At the RPBE level, a sheet of ZrTiSn2S8 (remark: doubtful: it includes the strain energy of another functional's geometry) shows a mixing energy relative to isostructural TiSnS4 and ZrSnS4 sheets of 3.062 meV atom⁻¹.